First-principles data

crystal & symmetry & system & method & result \\
\hline
Ta2C & P-3m1 & chromium diffusion by exchange with a vacancy, substitutional on the Ta site, paired with V_Ta & PBEsol on r2SCAN geometries & m_Cr, lowest-energy state 1.25 μB \\
V2N & P-31m & chromium diffusion by exchange with a vacancy, on the V sublattice, in a pair with one V vacancy & PBEsol on r2SCAN geometries & m_Cr, lowest-energy state 0 μB \\
Ti2N & P4_2/mnm & titanium-site chromium (Cr_Ti) & optB86b-vdW on r2SCAN geometries & μ(Cr) 0 μB \\
Hf & P6_3/mmc & migration of the chromium interstitial & DFT (r2SCAN) & local magnetic moment on Cr in the transition state 0 μB; defect relaxation volume in the saddle-point configuration 15.3 Å^3; nearest chromium-hafnium distance at the transition state 2.38 angstrom \\
ZrN & Fm-3m & Cr_Zr at the (111) CTB with a cation twin plane & DFT (r2SCAN) & magnetic moment of Cr at the site nearest the fault plane 2.86 μB; local magnetic moment on Cr in the bulk-like region away from the fault 2.58 μB \\